Simulation summary

compound & symmetry & functional & absorption cross section per unit volume of a small sphere in water from 400 to 700 nm [μm²/μm³] & absorption cross section per unit volume of a small sphere in water from 700 to 1350 nm [μm²/μm³] \\
\hline
K₂CuCoF₆ & P4/mmm, #123 & r2SCAN+U & 4.3 & 8.0 \\
Nb4Zn & Fmmm & r2SCAN & 14 & 3.8 \\
Fe₄CoRh₃ & P4/mmm, #123 & r2SCAN & 9.7 & 5.4 \\
BaLaNi₂Ge₄ & Amm2, #38 & r2SCAN & 16 & 8.6 \\
LaPd₂Sb₂ & I4/mmm, #139 & r2SCAN & 20 & 6.4 \\
TiTaW₂ & F-43m, #216 & r2SCAN & 13 & 6.6 \\
Sr₂NiAgSn₄ & Amm2, #38 & r2SCAN & 16 & 9.0 \\
V4AlGeC2 & P-6m2 & r2SCAN & 13 & 6.0 \\